r2SCAN predicts that Co₂EuP₂ (I4/mmm) has a relative change in magnetic moment per unit volumetric strain, (dM/M)/(dV/V) of -0.31 and a bulk modulus of elasticity of 73.0 GPa.
r2SCAN predicts that Nb2Mn3Fe (C2) has a relative change in magnetic moment per unit volumetric strain, (dM/M)/(dV/V) of 1.84 and a bulk modulus of elasticity of 127 GPa.
r2SCAN predicts that CuNi2Se4 (Cmmm) has a relative change in magnetic moment per unit volumetric strain, (dM/M)/(dV/V) of 6.22 and a bulk modulus of elasticity of 84.4 GPa.
r2SCAN gives MnCuAu2 (Pmmn) a relative change in magnetic moment per unit volumetric strain, (dM/M)/(dV/V) of 0.25 and a bulk modulus of elasticity of 134 GPa.